DFT results

[GW (G0W0 from r2SCAN)] rhombohedral β-copper(I) thiocyanate: quasiparticle weight at valence top = 0.72, quasiparticle weight at conduction bottom = 0.81